GGA-PBEsol predicts that Ba2BeN2 (space group I4/mmm, No. 139) (-1.5% uniaxial strain parallel to [100]) has an energy relative to the unstrained cell of 1.298 meV/atom and a uniaxial stress, positive in tension of -1.320 GPa. PET-MAD-S 1.6 (machine-learned potential) gives CuPt-ordered GaAs0.5Sb0.5 (space group R3m, No. 160) (+3% isotropic strain within the (0001) plane) an energy relative to the unstrained cell of 17.11 meV/atom and a mean in-plane stress, positive in tension of 3.385 GPa. PET-OMat-S (machine-learned potential) predicts that MgZn4S3Te2 (space group Imm2, No. 44) (-2% uniaxial strain parallel to [100]) has an energy relative to the unstrained cell of 2.252 meV/atom and a uniaxial stress, positive in tension of -1.492 GPa. rVV10 gives ordered W0.75Mo0.25Se2 (space group P-6m2, No. 187) (-1.2% isotropic strain within the (0001) plane) an energy relative to the unstrained cell of 4.015 meV/atom and a mean in-plane stress, positive in tension of -2.557 GPa.